We ran r2SCAN on Ta₅Ru₆In in P2/m, No. 10 and found that its density of states at the Fermi energy including spin-orbit interaction is 0.65 per eV per atom. We ran r2SCAN on Ca₃Au₄Ga₄ in Immm, No. 71 and found that its density of states at the Fermi energy including spin-orbit interaction is 0.42 per eV per atom.